compound  symmetry  case  method  remark  electron affinity χ [eV]
Rb2TiBr4I2  C2/m, #12  (010) surface, 7.5 Å film  AM05  -  4.48
TmVO4  I4_1/a, #88  (001) surface, 5.5 Å film  N12  -  7.03
Ga6Te4SeS  -  sheet  DFT-PBEsol  doubtful  3.73
InAlPSb  P3m1, #156  (11-20) surface, 4.2 Å film  HISS  -  3.55
CdInPSe  R3m, #160  (11-20) surface, 6.3 Å film  EV93  -  3.64
CsKC2  Pnma, #62  (010) surface, 11.7 Å film  hybrid DFT (HSE06)  -  0.69
BaAl2Te4  P4/nbm, #125  (101) surface, 13.1 Å film  WC  -  3.28
CsMnBiCl6  P312, #149  (11-20) surface, 6.8 Å film  AM05  -  3.59
MgZnS2  Pnma, #62  (010) surface, 3.7 Å film  hybrid DFT (HSE06)  doubtful: the cells may differ in a second way, such as a distortion that only some of them made, so their differences needn't come from the stated change  2.82
CdI2  P-3m1  sheet, 2 layers  rVV10  -  4.27
KClF2  R-3m, #166  (11-20) surface, 13.0 Å film  HSEsol  -  2.36
BaIn2Te4  P4/nbm, #125  (101) surface, 5.4 Å film  DFT-PBEsol  -  3.58
orthorhombic SiP2  Pnma  sheet, 3 layers  DFT (LDA)  -  4.61
Cd5SSe2Te2  Cm, #8  (010) surface, 4.4 Å film  PBEsol+D3  -  3.49
SrIrGaO6  P312, #149  (11-20) surface, 10.3 Å film  DFT-PBEsol  -  5.80
Ga2SiS  I-42d, #122  (110) surface, 11.7 Å film  HISS  -  3.94